First-principles data

We ran DFT-r2SCAN on a (110)-oriented ZrCd surface [No. 129] (t$_{film}$ = 8.7 Å) and found that its average DOS within approximately ±0.2 eV of the Fermi level is 0.793 states/eV per atom.
When a (10$\bar{1}$0)-oriented Sc$_{2}$Mn$_{3}$Ge surface [No. 194] (t$_{film}$ = 4.2 Å) is calculated with DFT-PBEsol, the average DOS within approximately ±0.2 eV of the Fermi level is 1.073 states/eV per atom, the degree of spin polarisation around E$_{F}$ is -22.13 % and the largest atomic spin magnetic moment is 3.345 μB.
We ran DFT-PBEsol on SrCaNi3 [P3m1] and found that its average volume per atom is 23 Å^3/atom.
We ran DFT-PBEsol on $\mathrm{Li_{Mg}}$ (site 1 of 2) in Ba$_{5}$SrMg$_{4}$ [No. 123] (1 in every 16 substituted) and found that its average DOS within approximately ±0.4 eV of the Fermi level is 1.091 states/eV per atom.
We ran r2SCAN+D3(BJ)-ATM on a (100)-oriented CuTa$_{2}$O$_{6}$ surface [No. 44] (t$_{film}$ = 11.3 Å) and found that its EA is 6.0 eV.
We ran rev-vdW-DF2 on neutral $\mathrm{V_{S}}$ (site 7 of 7) in Nb$_{2}$Mo$_{2}$S$_{7}$Se [No. 156] (simulation box of 36 atoms) and found that its average DOS within approximately ±0.4 eV of the Fermi level is 0.393 states/eV per atom.
When an atomically thin sheet of LiO$_{2}$Cl is calculated with HSEsol, the VBM depth below vacuum is 6.2 eV.
We ran DFT-r2SCAN on CsRbLiDyBr$_{6}$ [No. 47] (remark: doubtful: it includes the strain energy of another functional's geometry) and found that its formation energy per atom is -2.1 eV per atom.
We ran SevenNet-l3i5 (machine-learned potential) on neutral $\mathrm{Ir_{Ni}}$ (next to 2 Ir, 6 Ni and 4 Rh) in IrRh$_{2}$Ni$_{5}$ [No. 139] (32-atom supercell, elemental reference states) and found that its defect formation enthalpy ΔH$_{f}$ is -0.1 eV.
We ran r2SCAN+rVV10 on $\mathrm{Sb_{Pt}}$ in PtTe$_{2}$ [No. 164] (1 in every 9 substituted) (remark: doubtful) and found that its ΔE$_{sub}$ is 1.6 eV.
We ran DFT-HSE06 on $\mathrm{Li_{W}}$ in α-W (1 in every 32 substituted) and found that its average DOS within approximately ±0.4 eV of the Fermi level is 0.320 states/eV per atom.
We ran DD-RSH-CAM on $\mathrm{La_{Sc}}$ in orthorhombic perovskite YScO$_{3}$ (doped with 25% lanthanum) and found that its calculated largest E$_{g}$ near the Fermi energy is 7.239 eV and its calculated energy separation between the highest filled and lowest empty states is 7.239 eV. Experiment gives YScO3 (phase not stated) a band gap of 5.8 eV (film, co-sputtered on Ge).
When the (11-20) surface of LaYBiTe [R3m] (9.0 Å film) is calculated with r2SCAN+SOC, the vacuum work function is 3.2 eV.
We ran DFT (LDA) on $\mathrm{Zn_{Ni}}$ in SrCuNiP$_{2}$ [No. 119] (1 in every 5 substituted) (remark: doubtful: it includes the strain energy of another functional's geometry) and found that its ΔE$_{sub}$ is 1.1 eV.
We ran EV93 on a (010)-oriented Li$_{2}$NiO$_{3}$ surface [No. 12] (t$_{film}$ = 8.4 Å) (remark: doubtful: the run may have ended in a false, metastable or unconverged electronic or spin state) and found that its largest atomic spin magnetic moment is 1.588 μB.
When SrCa$_{5}$Mg$_{4}$ [No. 123] is calculated with DFT-PBEsol, the average volume per atom is 33 Å^3/atom.
We ran HISS on a thin (100)-oriented layer of YNi$_{2}$Zn$_{4}$ (ca. 10 Å thick, in the ordered crystal's own setting) and found that its average DOS within approximately ±0.2 eV of the Fermi level is 0.349 states/eV per atom.
We ran DFT-r2SCAN on $\mathrm{Hf_{Y}}$ in YPtP [No. 187] (1 in every 12 substituted) and found that its ΔE$_{sub}$ is 1.4 eV.
When the (0001) surface of Sr3CoC3N3 [P63/m] (8.0 Å film) is calculated with GAM (remark: doubtful: it includes the strain energy of another functional's geometry), the γ$_{surf}$ is 0.6 J m-2.
We ran PET-MAD-S 1.6 (machine-learned potential) on Sc4IrCu2Al [R-3m] and found that its average volume per atom is 18 Å^3/atom.
We ran r2SCAN+D3(BJ) on TiRe$_{2}$S$_{3}$Se$_{3}$ [No. 8] (remark: doubtful: the gap is so narrow that the bands may be inverted) and found that its electron effective mass is 0.78 m0.
We ran DFT-PBEsol on a (110)-oriented V$_{5}$MoMn$_{4}$ surface [No. 123] (t$_{film}$ = 8.1 Å) and found that its γ$_{surf}$ is 3.2 J m-2.
When a (001)-oriented SiSn surface [No. 199] (7.1 Å layer with hydrogen surface passivation) is calculated with DFT-HSE06, the calculated energy gap is 0.7 eV.
When a (11$\bar{2}$0)-oriented Zr$_{4}$SnC$_{2}$Sb surface [No. 187] (t$_{film}$ = 5.1 Å) is calculated with DFT-PBEsol, the γ$_{surf}$ is 2.0 J m-2.